Calculated properties

Compound, Case, Method, Remark, net Bader charge of the sulfur atom in the ground state [e]
"fluorinated monoclinic HfO2(-111), with 18.3 F per nm²", "S atom (in F3S, which has no bond to the surface; bonded to 3 F) of reacted SF4 (split into F3S (with no bond to the surface) and F (on Hf)), coverage 0.76 per nm²", r2SCAN on r2SCAN+rVV10 geometries, "the surface is metastable, as it has a lower form; other products may be lower", 2.75